{"formula": "Si(NHSiH₃)(OH)₂-NHSiH₃ + H2O reaction in aqueous solution (Si–N cleavage, silicon nitride cluster model)", "case": "3 further explicit waters, in pure water, associative path", "xc": "ωB97M-V/C-PCM//B3LYP-D4", "remark": "this method missed its lab check; the change with temperature is unreliable; ωB97M-V's Si-N barriers are far below those from measured etch rates", "log10 of the Eyring rate per bond in s⁻¹ (80 °C, in pure water)": -3.5, "log10 of the Eyring rate per bond in s⁻¹ (160 °C, in pure water)": -2.5}
{"formula": "aqueous cleavage of the Si-O bond of Si(CH2SiH3)(OH)2-OSiH3 (a cluster model of a low-k film or a silane's monolayer) by F⁻", "case": "3 further explicit waters, etchant at 1 mol/L, associative path", "xc": "LC-ωPBE-D3(BJ)/SMD//B3LYP-D4", "remark": "this method missed its lab check; the change with temperature is unreliable", "log10 of the Eyring rate per bond in s⁻¹ (80 °C, 1 mol/L of etchant)": -0.2}
{"formula": "aqueous cleavage of the Si-C bond of Si(OH)3-CH2OH (a cluster model of a low-k film, as made or after a plasma) by HF2⁻", "case": "3 further explicit waters, etchant at 1 mol/L, associative path", "xc": "LC-ωPBE-D3(BJ)/SMD//B3LYP-D4", "remark": "this method missed its lab check; the change with temperature is unreliable; B3LYP-D4 and ωB97M-V disagree, so the saddle may be misplaced", "log10 of the Eyring rate per bond in s⁻¹ (80 °C, 1 mol/L of etchant)": -10.1}
{"formula": "the aqueous cleavage of the Si-Br bond of SiH(SiH3)2-Br (a cluster model of silicon after a halogen's etch) by water (helped by HF)", "case": "3 further explicit waters, etchant at 1 mol/L, associative path", "xc": "PBE0-D3(BJ)/SMD//B3LYP-D4", "remark": "this method missed its lab check; the change with temperature is unreliable; rough, as its top isn't a saddle", "log10 of the Eyring rate per bond in s⁻¹ (80 °C, 1 mol/L of etchant)": 6.3}
{"formula": "aqueous AlF₂(H₂O)-OAl(OH)₂(H₂O) + H₃PO₄ reaction (Al–O cleavage, Al₂O₃ cluster model)", "case": "3 further explicit waters, etchant at 1 mol/L, a path on which the metal first binds the new group", "xc": "LC-ωPBE-D3(BJ)/SMD//B3LYP-D4", "remark": "this method missed its lab check; the change with temperature is unreliable; the metal has fewer neighbors than in many solids, so may react far more easily than its film; the metal may hold too few waters; ωB97M-V's barriers on metals are below measured ones; forms with a further bridge, which can be much lower, were left out", "log10 of the Eyring rate per bond in s⁻¹ (80 °C, 1 mol/L of etchant)": 7.6, "log10 of the Eyring rate per bond in s⁻¹ (160 °C, 1 mol/L of etchant)": 8.6}
{"formula": "Cl₂-mediated oxidation of the silicon model compound SiH(SiH₃)₂–H at the Si–H bond in aqueous solution", "case": "3 further explicit waters, etchant at 1 mol/L, one-step oxidation", "xc": "LC-ωPBE-D3(BJ)/SMD//B3LYP-D4", "remark": "this method missed its lab check; the change with temperature is unreliable", "log10 of the Eyring rate per bond in s⁻¹ (80 °C, 1 mol/L of etchant)": 3.5}
{"formula": "the aqueous cleavage of the Si-N bond of Si(NH2)2(OH)-NH2 (a cluster model of silicon nitride) by HF2⁻", "case": "3 further explicit waters, etchant at 1 mol/L, associative path", "xc": "DLPNO-CCSD(T)/CBS//B3LYP-D4 plus ωB97M-V/SMD solvation", "remark": "this method missed its lab check; the change with temperature is unreliable; ωB97M-V's Si-N barriers are far below those from measured etch rates", "log10 of the Eyring rate per bond in s⁻¹ (80 °C, 1 mol/L of etchant)": 5.4}
{"formula": "the aqueous cleavage of the W-O bond of WO2(OH)-OWO2OH (a cluster model of WO3) by OH⁻", "case": "2 further explicit waters, etchant at 1 mol/L, hydrolysis", "xc": "r2SCAN-D4/SMD//B3LYP-D4", "remark": "this method missed its lab check; the change with temperature is unreliable; the metal has fewer neighbors than in many solids, so may react far more easily than its film; the metal may hold too few waters; ωB97M-V's barriers on metals are below measured ones; forms with a further bridge, which can be much lower, were left out", "log10 of the Eyring rate per bond in s⁻¹ (80 °C, 1 mol/L of etchant)": 10.1}
{"formula": "HF/H₃O⁺ pathway for Si–N cleavage of the SiO_xN_y model cluster Si(NHSiH₃)(OSiH₃)(OH)-NHSiH₃ in water", "case": "3 further explicit waters, etchant at 1 mol/L, its parts already together, associative path", "xc": "ωB97M-V/C-PCM//B3LYP-D4", "remark": "this method missed its lab check; the change with temperature is unreliable; ωB97M-V's Si-N barriers are far below those from measured etch rates", "log10 of the Eyring rate per bond in s⁻¹ (80 °C, 1 mol/L of preassociated etchant)": 8.1}
{"formula": "aqueous oxidation of the Si-H bond of Si(SiH3)(CH3)(OH)-H (a cluster model of silicon with carbon) by peracetic acid", "case": "3 further explicit waters, etchant at 1 mol/L, multistep oxidation", "xc": "LC-ωPBE-D3(BJ)/SMD//B3LYP-D4", "remark": "this method missed its lab check; the change with temperature is unreliable; a lower path may exist", "log10 of the Eyring rate per bond in s⁻¹ (80 °C, 1 mol/L of etchant)": -9.3}
{"formula": "aqueous cleavage of the Si-O bond of C6H18O3Si3 (SMILES C[Si]1(C)O[Si](C)(C)[O:2][Si:1](C)(C)O1, between its mapped atoms) by acid hydrolysis with H3O⁺", "case": "3 further explicit waters, etchant at 1 mol/L, associative path", "xc": "r2SCAN-D4/SMD//B3LYP-D4", "remark": "this method missed its lab check; the change with temperature is unreliable; probably too high, as the hydronium must stay beside the bond", "log10 of the Eyring rate per bond in s⁻¹ (80 °C, 1 mol/L of etchant)": -2.9, "log10 of the Eyring rate per bond in s⁻¹ (160 °C, 1 mol/L of etchant)": -1.7}
{"formula": "scission of the Si–N bond in a corner SiF-NH moiety of the Si₄(NH)₆ cage, a molecular model of silicon nitride with H substituents at the remaining corners, by H₃PO₄ in an aqueous medium", "case": "3 further explicit waters, etchant at 1 mol/L, associative path", "xc": "PBE0-D3(BJ)/SMD//B3LYP-D4", "remark": "this method missed its lab check; the change with temperature is unreliable; ωB97M-V's Si-N barriers are far below those from measured etch rates", "log10 of the Eyring rate per bond in s⁻¹ (80 °C, 1 mol/L of etchant)": 8.0, "log10 of the Eyring rate per bond in s⁻¹ (160 °C, 1 mol/L of etchant)": 7.1}
{"formula": "the aqueous cleavage of the Si-N bond of Si(OH)3-NH2 (a cluster model of silicon nitride) by HF with acetic acid", "case": "3 further explicit waters, etchant at 1 mol/L, its parts already together, associative path", "xc": "PBE0-D3(BJ)/SMD//B3LYP-D4", "remark": "this method missed its lab check; the change with temperature is unreliable; ωB97M-V's Si-N barriers are far below those from measured etch rates", "log10 of the Eyring rate per bond in s⁻¹ (80 °C, 1 mol/L of preassociated etchant)": 10.2}
{"formula": "aqueous cleavage of the In-O bond of In(OH)2(H2O)-OZn(OH)(H2O)2 (a cluster model of an oxide of In, Ga, Zn or Sn, such as IGZO or ITO) by oxalic acid", "case": "3 further explicit waters, etchant at 1 mol/L, a path on which the metal first binds the new group", "xc": "r2SCAN-D4/SMD//B3LYP-D4", "remark": "this method missed its lab check; the change with temperature is unreliable; the metal has fewer neighbors than in many solids, so may react far more easily than its film; the metal may hold too few waters; ωB97M-V's barriers on metals are below measured ones; forms with a further bridge, which can be much lower, were left out", "log10 of the Eyring rate per bond in s⁻¹ (80 °C, 1 mol/L of etchant)": 6.9}
{"formula": "the aqueous cleavage of the Si-C bond of Si(OH)3-CH2SiH3 (a cluster model of SiC or SiCO) by HF2⁻", "case": "1 further explicit water, etchant at 1 mol/L, associative path", "xc": "ωB97M-V/C-PCM//B3LYP-D4", "remark": "this method missed its lab check; the change with temperature is unreliable; B3LYP-D4 and ωB97M-V disagree, so the saddle may be misplaced; with so few waters the separated reactants lie too high, so the etchant seems too reactive", "log10 of the Eyring rate per bond in s⁻¹ (80 °C, 1 mol/L of etchant)": -8.8}
{"formula": "the aqueous cleavage of the Si-O bond of Si(OH)-O at a corner of the prism Si6O9, on the edge between its two triangles, whose other corners bear H (a cluster model of SiO2) by F⁻", "case": "3 further explicit waters, etchant at 1 mol/L, associative path", "xc": "LC-ωPBE-D3(BJ)/SMD//B3LYP-D4", "remark": "this method missed its lab check; the change with temperature is unreliable", "log10 of the Eyring rate per bond in s⁻¹ (80 °C, 1 mol/L of etchant)": 0.5}